crystal, space group, case, functional, remark, density of states within about 0.4 eV of the Fermi level [states/eV per atom]
cubic EuHg intermetallic, #221, "neutral Hg-site vacancy, 32-atom host supercell", DFT (r2SCAN), doubtful, 2.290